[harmonic transition-state theory on rev-vdW-DF2] cyclo[CH(SiI)CHCHCHCH]* → cyclo[CH(Si)CHCHCHCH]* + I* on the Mo/Si-terminated tetragonal MoSi2(110) surface (remark: this method missed its lab check on barriers; no saddle, as the path falls straight to the products): log10 of the forward rate constant in s⁻¹ (200 °C) = 10.2, log10 of the forward rate constant in s⁻¹ (300 °C) = 10.9, log10 of the forward rate constant in s⁻¹ (400 °C) = 11.4, log10 of the backward rate constant in s⁻¹ (300 °C, per site at unit coverages) = 12.2
[harmonic transition-state theory on optB88-vdW//rev-vdW-DF2] the reaction Pt(CH2CCH2)* → Pt* + CH2CCH2* on Pt(111) (remark: the same calculation in rev-vdW-DF2 missed its lab check on barriers; the saddle has no imaginary mode on a rigid slab): log10 of the forward rate constant in s⁻¹ (200 °C) = 5.7, log10 of the forward rate constant in s⁻¹ (300 °C) = 6.9, log10 of the forward rate constant in s⁻¹ (400 °C) = 7.8, log10 of the backward rate constant in s⁻¹ (300 °C, per site at unit coverages) = 9.6